Simulation summary

DFT-r2SCAN gives Cm2ZrO5 in C2/c, no. 15 a density of 9.51 g/cm^3, a ΔE vs. competing phases of 38 meV atom⁻¹ and an E_coh of 7.01 eV per atom.
DFT-r2SCAN gives H7 La4 in P-43m, no. 215 (remark: the magnetic order is undecided) a net spin moment of 0.06 μB/atom.
r2SCAN+U+rVV10 predicts that C2 Cu1 Ga1 O6 in C2, no. 5 has a density of 3.45 g/cm^3.
DFT-r2SCAN predicts that Ca2 O5 Sc2 in C2/m, no. 12 has a formation energy of -3.54 eV per atom.
DFT-r2SCAN gives Fe4 Ge3 Hf2 Nb2 Si4 in Cmm2, no. 35 a formation energy of -0.33 eV per atom.
r2SCAN+rVV10 gives Au1 Ni1 Te1 in P4/nmm, no. 129 a density of 10.26 g/cm^3, a ΔE vs. competing phases of 218 meV atom⁻¹, an E_coh of 3.66 eV per atom and a D(EF) of 0.51 per eV per atom.
DFT-r2SCAN predicts that Sc1 Zn2(20-21) surface in P63/mmc, no. 194 has a specific surface energy of 1.43 J/m².
DFT-r2SCAN gives ZnGe2(NH3)2(CH3)2SeS3(1 -1 0) surface in P1, no. 1 a specific surface energy of 0.16 J/m².